First-principles data

Dy2Ir2Be (space group C2/c) by r²SCAN (remark: 4f moments left out) => net magnetic moment μ 0.0 Bohr magnetons per atom
LaYMg4 (space group F-43m), (111) slab by RPBE => H adsorption energy (RPBE) -0.51 eV
HgGeTe (space group P3m1) by r2SCAN+rVV10 => net magnetic moment μ 0.0 Bohr magnetons per atom
NiSeO4 (space group Cmcm) by r2SCAN+U => maximum local moment m_max 1.72 μ_B, volume magnetization μ0M 0.00 T, energy change from FM to the most stable non-FM ordering -12 meV per magnetic atom
BaIrAgH6 (space group F-43m) by PBEsol => net magnetic moment μ 0.0 Bohr magnetons per atom
Fe3NiP2 (space group Pmc21), (010) slab by PET-MAD => non-dissociative H2O adsorption energy for structures optimised and evaluated with a machine-learning interatomic potential -0.75 eV
ScAg3Zn8 (space group P3m1) by r²SCAN => atomic volume 15 A^3/atom
LaFeTeO6 (space group P-31c), (10-12) slab by r2SCAN+U (remark: with the H2O split) => H2O adsorption energy at a metal or metalloid cation site -1.35 eV, relative energy of adsorption ΔEad(CO) − ΔEad(H2O) at a surface metal or metalloid ion 0.99 eV
Y5Zr3N8 (space group R-3m) by r²SCAN => compression modulus 204 GPa
LaRe2Si2 (space group Imma) by r²SCAN => G 103 GPa, modulus of elasticity in tension 252 GPa
CaNi3 (space group P63/mmc) by r²SCAN => atomic volume 16 A^3/atom
In3Te2Se2 (space group P-3m1) by r2SCAN+rVV10 => net magnetic moment μ 0.0 Bohr magnetons per atom